{"formula": "ScCrF6", "sg": "Imma", "xc": "r²SCAN+U", "ΔH_f [eV atom⁻¹]": -3.64}
{"formula": "Rb3NaBe4As4", "sg": "Cm", "xc": "r²SCAN+rVV10", "ΔH_f [eV atom⁻¹]": -0.51}